Calculated properties

optB88-vdW//rev-vdW-DF2 run on NH3* dissociation to NH2* + H* at the (211) surface of iridium (remark: not checked against measurements) finished: ΔEr (each adsorbed species calculated separately) = -0.57 eV
optB88-vdW//rev-vdW-DF2 run on the reaction cyclo[C(CHCH2)CHCHCHCHCH]* → cyclo[C(CHCH)CHCHCHCHCH]* + H* on Mo(321) (remark: not checked against measurements) finished: ΔEr (each adsorbed species calculated separately) = -0.19 eV
optB88-vdW//r2SCAN+rVV10 run on bare W(110), reaction Hf(NMe2)4 → Hf(NMe2)3* + NMe2* (Hf(NMe2)4 = tetrakis(dimethylamido)hafnium) at a full inhibitor layer of pyridine (bound by pyridine → C5H4N* + ½ H2; 4.7 per nm²), 1.48 nm² cell (remark: not checked against measurements; the inhibitors move aside, over an unknown barrier) finished: reaction energy from the separated reactants to the adsorbed products = 1.49 eV
optB88-vdW//rev-vdW-DF2 run on CHCCHCHCCH* dissociation to CHCCHCHCC* + H* at the (10-11) surface of ruthenium (remark: not checked against measurements) finished: ΔEr (each adsorbed species calculated separately) = -0.30 eV